Calculated properties

PBEsol on HSE06 geometries gives an arsenic–oxygen defect pair (As_Si–O_C) in 4H-silicon carbide (4H polytype, charge +2, spin 1/2, on the hexagonal site of C and the quasi-cubic site of Si, about Cs symmetry, nucleus: Si with 4 C at 1.86 to 1.89 Å, 2.97 Å from the atom with the most spin, mean of 2 alike) a Voronoi spin population of the atom of 0.025 electrons.